DFT results

Within HSE06 (relaxed in HSE06), an interstitial O2 molecule in amorphous In-Ga-Zn oxide (In:Ga:Zn = 1:3:2) (adjacent to a void, where the charge 0 state is a triplet O2 molecule with no metal bound to either O) (remark: a learned potential made the glass; not checked against measurements, and a related check on crystals missed; one site in one model) is found to have a transition level ε(-1/-2) measured down from the CBM of 0.80 eV.
Within HISS, F_O in amorphous Ga-Zn oxide (Ga:Zn = 2:1) (avg. over sites) (remark: a learned potential made the glass; not checked against measurements) is found to have a transition level ε(+1/-1) measured down from the CBM of 0.01 eV.